According to rev-vdW-DF2, GeSn2ZnO4 (space group P4/nmm, No. 129) has a computed minimum direct band gap of 0.996 eV.
According to PBE+D3, Na2LiClBr2 (space group P3m1, No. 156) (biaxially strained by -1% in the (0001) plane) has a computed minimum direct band gap of 4.276 eV.
At the DFT-PBE level, MgCd2ZnTe4 (space group Cm) shows a computed minimum direct band gap of 1.003 eV.
At the DFT-PBEsol level, Cs6CuAgO2 (space group P-6m2) (-0.5% biaxial strain in the (0001) plane) shows a computed minimum direct band gap of 1.538 eV.
At the DFT-PBE level, aluminium sulphide (space group R-3c, No. 167) (biaxially strained by -1.5% in the (0001) plane) shows a computed minimum direct band gap of 2.582 eV. Measurements on unstrained Al2S3 (α, P61) find a band gap of 4.1 eV (300 K).
According to HSE06@PBE, BaZrO3 (space group I4/mcm) (-1.5% uniaxial strain along [001], other dimensions held) has a computed minimum direct band gap of 5.103 eV. Measurements on unstrained BaZrO3 (cubic perovskite, Pm-3m) find a smallest direct gap of 5.3 eV (Γ-Γ).
At the DFT-PBEsol level, Mg4HfTiO8 (space group P2221) (+2.4% biaxial strain in the (001) plane, other dimensions held) shows a computed minimum direct band gap of 3.567 eV.
At the DFT-PBEsol level, Sn4Ge4SeTe7 (space group Cm, No. 8) (biaxially strained by -0.75% in the (100) plane) (remark: doubtful: the gap is so narrow that the bands may be crossed or inverted) shows a computed minimum direct band gap of 0.217 eV.